{"formula": "NaYPd2Bi2", "sg": "P63/mmc", "xc": "DFT-PBEsol", "density [g/cm^3]": 8.94, "DOS(E_F) [per eV per atom]": 0.35}
{"formula": "TlIn3Br4", "sg": "Pmm2", "xc": "optB86b-vdW", "magnetization M [μB per atom]": 0.0}